First-principles data

Formula; Theory; Remark; Result
the gas-phase reaction GaMe2(OiPr) → GaMe2(OH) + propene; CCSD(T)//PBE0-D3(BJ); not checked against measurements; heat of reaction at 298 K (ΔH, negative if exothermic) 56.7 kJ mol⁻¹
the gas-phase abstraction WOF4 + CH3 → WOF3 + CH3F; ωB97M-V//ωB97X-D3(BJ); "this method missed its lab check on transition metals' reaction enthalpies; strong spin-orbit coupling is left out"; "heat of reaction ΔH at 298 K 65.0 kJ mol⁻¹; reaction Gibbs energy ΔrG at 100 °C and 1 bar 51.5 kJ mol⁻¹; reaction Gibbs energy ΔrG at 200 °C and 1 bar 48.8 kJ mol⁻¹; reaction Gibbs energy ΔrG at 300 °C and 1 bar 46.5 kJ mol⁻¹; reaction Gibbs energy ΔrG at 400 °C and 1 bar 44.5 kJ mol⁻¹"